We ran PET-MAD-S 1.6+D3(BJ) (machine-learned potential) on sinoite (Si2N2O) (uniaxially strained by -2.4% along [100]) and found that its E_strain is 5.674 meV atom⁻¹ and its uniaxial tensile stress (negative in compression) is -6.437 GPa.
We ran GFN1-xTB (tight binding) on B2NP [R3m] (-1% biaxial strain in the (0001) plane) and found that its E_strain is 2.708 meV atom⁻¹ and its mean in-plane stress (negative in compression) is -4.940 GPa.
When Al2NP [R3m] (+2% uniaxial strain along [1-100]) is calculated with PET-MAD-S 1.6 (machine-learned potential), the E_strain is 3.054 meV atom⁻¹ and the uniaxial tensile stress (negative in compression) is 3.236 GPa.
We ran PBEsol on RbKAs2F12 [P-1, triclinic] (ε_biax = +0.8% in the (001) plane) and found that its E_strain is 0.193 meV atom⁻¹ and its mean in-plane stress (negative in compression) is 0.200 GPa.